Calculated properties

Si at the coincidence interface of Ru(0001) with Al-terminated α-Al2O3(0001), most stable interstitial site, one solute atom per 0.76 nm², matched at 3:1 surface cells, rotated by 30°, Al2O3 strained by -1.6% and -1.6% by r2SCAN (remark: not checked against measurements; an idealized interface, with no sites tried inside the Al2O3; the cell's two interfaces act on each other across the thin layer) -> segregation energy ΔE_seg from a bulk Ru substitutional site (negative if bound) 0.77 eV
the gas-phase abstraction Pt(MeCp)(CH3)3 + OH → Pt(cyclo[C(CH2)CHCHCHCH])(CH3)3 + H2O by transition-state theory with Eckart tunneling on ωB97M-V//ωB97X-D3(BJ) (remark: not checked against measurements) -> log10 per-collision reaction probability (HPL, 100 °C) -4.6, log10 per-collision reaction probability (HPL, 200 °C) -4.5, log10 per-collision reaction probability (HPL, 300 °C) -4.5, log10 per-collision reaction probability (HPL, 400 °C) -4.4
TiCl4 adsorbed on hydroxylated wurtzite ZnO(0001) with 5.6 bridging OH per nm², molecular adsorption, coverage 0.92 nm⁻² by r2SCAN+rVV10 (remark: the slab has an unscreened polarization field; a bond of the surface opens) -> surface distortion energy 3.65 eV, adsorbate preparation energy 2.70 eV, interaction term of the adsorption energy, with adsorbate and surface in their deformed geometries -10.13 eV, nonlocal dispersion component of E_ads -0.50 eV, change in zero-point energy upon adsorption 0.03 eV, maximum harmonic frequency of the adsorbate 910 cm⁻¹
w-aluminium nitride, Au_{Al} by DD-RSH-CAM (remark: spin-orbit coupling matters here, and is left out; less sure for a partly filled d or f shell) -> ε(2+/+) − E_v 0.36 eV, E_c − ε(2+/+) 6.04 eV, ε(+/0) − E_v 1.79 eV, E_c − ε(+/0) 4.61 eV, ε(0/−) − E_v 2.51 eV, E_c − ε(0/−) 3.89 eV
MFM capacitor at V = 0 (film: Pca21 HfO2 (001), both electrodes: MoN (0001) with Mo termination), 8-cation-layer monodomain film, abrupt interfaces, NiAs-type MoN electrodes strained to match, cubic fluorite as the polarization reference by r2SCAN+rVV10 (remark: not checked against measurements; the electrode is strained by up to 5.7%) -> ratio of the out-of-plane polarization in the middle of the film to that of the bulk 108 %
gas-phase dissociation HfMe(NMe2) → HfMe + NMe2 by r2SCAN-D4//ωB97X-D3(BJ) (remark: not checked against measurements; the spin-orbit correction may lower a closed shell slightly too much) -> dissociation energy at 0 K 3.90 eV
gas-phase dissociative ionization e⁻ + SiMe3(OtBu) → SiMe2(OtBu) + CH3⁺ + 2 e⁻ by r2SCAN-D4//ωB97X-D3(BJ) (remark: not checked against measurements) -> thermochemical threshold E_th(0 K) 13.77 eV
single gas-phase pair of neutral K and Te atoms, lowest electronic state found, head-on collision, vs. center-of-mass energy by scalar-relativistic MP2 (remark: not checked against measurements) -> closest-approach distance at 1000 eV 0.604 angstrom, closest-approach distance at 3000 eV 0.4093 angstrom